Calculated properties

Calculations on SrPbCrNbO₆ (#216) with r2SCANh yield a maximum local spin moment of 2.806 μB.

Calculations on CoSnO₃ (#148) with DFT (PBEsol) yield a maximum local spin moment of 2.497 μB.